Calculations on ordered In0.5Al0.5N in P3m1 (+0.8% uniaxial deformation along [1-100]) with PET-MAD-S 1.6 (machine-learned potential) yield an orientation-averaged phonon thermal conductivity at 300 K of 91.25 W m-1 K-1, a lattice thermal conductivity perpendicular to the c axis at 300 K of 99.11 W m-1 K-1, a c-axis phonon thermal conductivity κ_ph at T = 300 K of 75.54 W m-1 K-1 and an isotropic average of the lattice thermal conductivity tensor at 300 K in the absence of isotopic disorder of 92.38 W m-1 K-1. Calculations on KInO2 in R3m with PBEsol (remark: doubtful: two programs disagree under PBEsol) yield an orientation-averaged phonon thermal conductivity at 300 K of 9.547 W m-1 K-1 and an isotropic average of the lattice thermal conductivity tensor at 300 K in the absence of isotopic disorder of 9.602 W m-1 K-1. With PET-OMAD-S (machine-learned potential), we obtain for wurtzite InSb in P63mc an orientation-averaged phonon thermal conductivity at 300 K of 9.424 W m-1 K-1, a lattice thermal conductivity perpendicular to the c axis at 300 K of 8.902 W m-1 K-1, a c-axis phonon thermal conductivity κ_ph at T = 300 K of 10.47 W m-1 K-1 and an isotropic average of the lattice thermal conductivity tensor at 300 K in the absence of isotopic disorder of 9.467 W m-1 K-1. As measured, InSb (F-43m) has a thermal conductivity of 0.17 W/(cm K) (273 K) and a thermal conductivity of 0.166 W/(cm K) (300 K, lattice part). As measured, InSb (cubic, F-43m) has a thermal conductivity of 0.17 W/(cm K) (300 K). With r²SCAN+D3(BJ), we obtain for Hf2ZrS6 in P-31m an orientation-averaged phonon thermal conductivity at 300 K of 9.565 W m-1 K-1, a lattice thermal conductivity perpendicular to the c axis at 300 K of 13.06 W m-1 K-1, a c-axis phonon thermal conductivity κ_ph at T = 300 K of 2.570 W m-1 K-1 and an isotropic average of the lattice thermal conductivity tensor at 300 K in the absence of isotopic disorder of 9.632 W m-1 K-1. With r2SCAN, we obtain for MgCN2 in R-3m (biaxial ε_∥ = +1%, (11-20) plane) (remark: doubtful: two programs disagree under PBEsol) an orientation-averaged phonon thermal conductivity at 300 K of 25.57 W m-1 K-1, a c-axis phonon thermal conductivity κ_ph at T = 300 K of 30.63 W m-1 K-1 and an isotropic average of the lattice thermal conductivity tensor at 300 K in the absence of isotopic disorder of 26.57 W m-1 K-1. With PET-OMat-S (machine-learned potential), we obtain for CdSnAs2 in P-4m2 (biaxial ε_∥ = +2.4%, (001) plane) an orientation-averaged phonon thermal conductivity at 300 K of 8.446 W m-1 K-1, a lattice thermal conductivity perpendicular to the c axis at 300 K of 9.023 W m-1 K-1, a c-axis phonon thermal conductivity κ_ph at T = 300 K of 7.293 W m-1 K-1 and an isotropic average of the lattice thermal conductivity tensor at 300 K in the absence of isotopic disorder of 8.625 W m-1 K-1. Experimentally, unstrained CdSnAs2 (I-42d) has a thermal conductivity of 4 W/(m K) (298 K). Experimentally, unstrained CdSnAs2 (chalcopyrite, I-42d) has a thermal conductivity of 4 W/(m K) (300 K). With r²SCAN+D3(BJ), we obtain for t-Se (biaxial ε_∥ = +4.5%, (0001) plane) (remark: doubtful: two programs disagree under rev-vdW-DF2) an orientation-averaged phonon thermal conductivity at 300 K of 1.301 W m-1 K-1, a lattice thermal conductivity perpendicular to the c axis at 300 K of 0.387 W m-1 K-1 and an isotropic average of the lattice thermal conductivity tensor at 300 K in the absence of isotopic disorder of 1.318 W m-1 K-1. Experimentally, unstrained Se (gray, P3121) has a thermal conductivity of 1.31 W/(m K) (in the basal plane, 300 K). Experimentally, unstrained Se (hexagonal, P3121) has a thermal conductivity of 2.04 W/(m K) (298 K). With r2SCAN, we obtain for MgHg4STe4 in Imm2 an orientation-averaged phonon thermal conductivity at 300 K of 0.500 W m-1 K-1 and an isotropic average of the lattice thermal conductivity tensor at 300 K in the absence of isotopic disorder of 0.503 W m-1 K-1. Calculations on tetragonal SiS2 in I-42d with r2SCAN yield an orientation-averaged phonon thermal conductivity at 300 K of 14.70 W m-1 K-1, a lattice thermal conductivity perpendicular to the c axis at 300 K of 13.16 W m-1 K-1, a c-axis phonon thermal conductivity κ_ph at T = 300 K of 17.78 W m-1 K-1 and an isotropic average of the lattice thermal conductivity tensor at 300 K in the absence of isotopic disorder of 14.97 W m-1 K-1. With PET-MAD-S 1.6 (machine-learned potential), we obtain for stannite Cu2HgSnS4 an orientation-averaged phonon thermal conductivity at 300 K of 1.832 W m-1 K-1, a lattice thermal conductivity perpendicular to the c axis at 300 K of 2.006 W m-1 K-1, a c-axis phonon thermal conductivity κ_ph at T = 300 K of 1.484 W m-1 K-1 and an isotropic average of the lattice thermal conductivity tensor at 300 K in the absence of isotopic disorder of 1.845 W m-1 K-1. Calculations on PdO2 in P63mc (biaxial ε_∥ = +0.5%, (0001) plane) with PET-OMat-S+D3(BJ) (machine-learned potential) yield an orientation-averaged phonon thermal conductivity at 300 K of 171.3 W m-1 K-1, a lattice thermal conductivity perpendicular to the c axis at 300 K of 255.1 W m-1 K-1, a c-axis phonon thermal conductivity κ_ph at T = 300 K of 3.680 W m-1 K-1 and an isotropic average of the lattice thermal conductivity tensor at 300 K in the absence of isotopic disorder of 208.6 W m-1 K-1. Calculations on RbKZnO2 in I4mm with r2SCAN yield an orientation-averaged phonon thermal conductivity at 300 K of 1.851 W m-1 K-1, a lattice thermal conductivity perpendicular to the c axis at 300 K of 1.720 W m-1 K-1, a c-axis phonon thermal conductivity κ_ph at T = 300 K of 2.114 W m-1 K-1 and an isotropic average of the lattice thermal conductivity tensor at 300 K in the absence of isotopic disorder of 1.858 W m-1 K-1. With PET-OMat-S (machine-learned potential), we obtain for BeZnSeTe in P3m1 (under an applied pressure of 0.5 GPa) an orientation-averaged phonon thermal conductivity at 300 K of 17.68 W m-1 K-1, a lattice thermal conductivity perpendicular to the c axis at 300 K of 19.34 W m-1 K-1, a c-axis phonon thermal conductivity κ_ph at T = 300 K of 14.37 W m-1 K-1 and an isotropic average of the lattice thermal conductivity tensor at 300 K in the absence of isotopic disorder of 19.13 W m-1 K-1. Calculations on LuSc2Ga2N5 in R-3m with PBEsol (remark: doubtful) yield an orientation-averaged phonon thermal conductivity at 300 K of 5.209 W m-1 K-1, a c-axis phonon thermal conductivity κ_ph at T = 300 K of 2.914 W m-1 K-1 and an isotropic average of the lattice thermal conductivity tensor at 300 K in the absence of isotopic disorder of 5.229 W m-1 K-1. Calculations on ZnGa2GeN4 in Pmm2 with PET-OMat-S (machine-learned potential) yield an orientation-averaged phonon thermal conductivity at 300 K of 47.67 W m-1 K-1 and an isotropic average of the lattice thermal conductivity tensor at 300 K in the absence of isotopic disorder of 51.35 W m-1 K-1. Calculations on MgAgAsO4 in Cmcm with PBEsol (remark: doubtful) yield an orientation-averaged phonon thermal conductivity at 300 K of 2.552 W m-1 K-1 and an isotropic average of the lattice thermal conductivity tensor at 300 K in the absence of isotopic disorder of 2.559 W m-1 K-1. Calculations on BaZnO2 in Cmcm (+1% biaxial strain in the (010) plane) with PET-OMAD-S (machine-learned potential) yield an orientation-averaged phonon thermal conductivity at 300 K of 3.477 W m-1 K-1 and an isotropic average of the lattice thermal conductivity tensor at 300 K in the absence of isotopic disorder of 3.494 W m-1 K-1. With PET-OMAD-S (machine-learned potential), we obtain for GaAl2B2N5 in Imm2 (at 2 GPa) an orientation-averaged phonon thermal conductivity at 300 K of 53.41 W m-1 K-1 and an isotropic average of the lattice thermal conductivity tensor at 300 K in the absence of isotopic disorder of 55.79 W m-1 K-1. Calculations on InBN2 in P-4m2 (biaxial ε_∥ = +1.5%, (110) plane) with PET-MAD-S 1.6 (machine-learned potential) yield an orientation-averaged phonon thermal conductivity at 300 K of 26.64 W m-1 K-1, a lattice thermal conductivity perpendicular to the c axis at 300 K of 27.83 W m-1 K-1, a c-axis phonon thermal conductivity κ_ph at T = 300 K of 24.27 W m-1 K-1 and an isotropic average of the lattice thermal conductivity tensor at 300 K in the absence of isotopic disorder of 26.79 W m-1 K-1. Calculations on ordered Cd0.25Zn0.75Te in Pmm2 with PET-OMat-S+D3(BJ) (machine-learned potential) yield an orientation-averaged phonon thermal conductivity at 300 K of 6.534 W m-1 K-1 and an isotropic average of the lattice thermal conductivity tensor at 300 K in the absence of isotopic disorder of 6.673 W m-1 K-1. Calculations on AgCuAl2S4 in I-42m with r2SCAN (remark: doubtful: two programs disagree under PBEsol) yield an orientation-averaged phonon thermal conductivity at 300 K of 3.498 W m-1 K-1, a lattice thermal conductivity perpendicular to the c axis at 300 K of 4.310 W m-1 K-1, a c-axis phonon thermal conductivity κ_ph at T = 300 K of 1.872 W m-1 K-1 and an isotropic average of the lattice thermal conductivity tensor at 300 K in the absence of isotopic disorder of 3.513 W m-1 K-1. Calculations on ordered Mg0.75Hg0.25Se in P-43m (biaxial ε_∥ = +1.6%, (111) plane) with PET-MAD-S 1.6 (machine-learned potential) yield an orientation-averaged phonon thermal conductivity at 300 K of 3.381 W m-1 K-1, a lattice thermal conductivity perpendicular to the c axis at 300 K of 3.377 W m-1 K-1, a c-axis phonon thermal conductivity κ_ph at T = 300 K of 3.388 W m-1 K-1 and an isotropic average of the lattice thermal conductivity tensor at 300 K in the absence of isotopic disorder of 3.473 W m-1 K-1. With PET-OMAD-S (machine-learned potential), we obtain for ordered Mg0.6Zn0.4O in R-3m (under an applied pressure of 6 GPa) an orientation-averaged phonon thermal conductivity at 300 K of 11.38 W m-1 K-1, a lattice thermal conductivity perpendicular to the c axis at 300 K of 13.20 W m-1 K-1, a c-axis phonon thermal conductivity κ_ph at T = 300 K of 7.722 W m-1 K-1 and an isotropic average of the lattice thermal conductivity tensor at 300 K in the absence of isotopic disorder of 11.74 W m-1 K-1. Calculations on HgGa4Bi4Se in R3m with PBEsol (remark: doubtful) yield an orientation-averaged phonon thermal conductivity at 300 K of 2.538 W m-1 K-1 and an isotropic average of the lattice thermal conductivity tensor at 300 K in the absence of isotopic disorder of 2.550 W m-1 K-1.